Simulation summary

## Ag3In3SnSb in Pmm2, #25, -1.2% uniaxial strain along [010]
DFT-PBEsol results
lattice parameter a: 4.387 angstrom
b lattice parameter: 5.897 angstrom
lattice parameter c: 7.092 angstrom
ρ: 8.222 g/cm³
average distance from each atom to its closest neighbor: 2.887 angstrom
shortest Ag nearest-neighbour distance: 2.821 angstrom